Crystal; Case; Functional; Remark; Onset of the O K-edge absorption (where the cross-section reaches 0.25 Mb) [eV]; Centroid of the O K-edge absorption (over 528 to 548 eV) [eV]; Peak energy of the O K-edge absorption (1st of 4 peaks) [eV]; Peak energy of the O K-edge absorption (2nd of 4 peaks) [eV]; Peak energy of the O K-edge absorption (3rd of 4 peaks) [eV]; Peak energy of the O K-edge absorption (4th of 4 peaks) [eV]
amorphous InGaZnO4 with a low mass density of 4.75 g cm⁻³; "O atom (neighbours Ga at 1.81 Å (which has 3 O), Ga at 1.91 Å (4 O), In at 2.22 Å (5 O); 3.14 Å from the defect) at an O vacancy (charge +2; the missing O was bonded to 1 In and 1 Ga; nearest metals In at 2.4 Å, Ga at 2.5 Å, In at 3.0 Å, Ga at 3.3 Å and Zn at 3.3 Å), 1 eV broadening applied, energy calibrant: measured ZnO peak"; r²SCAN with half a core hole; "such values missed their lab check; a learned potential made the glass; includes a lasting rearrangement of the glass"; 532.10; 538.81; 534.7; 539.0; 541.4; 547.2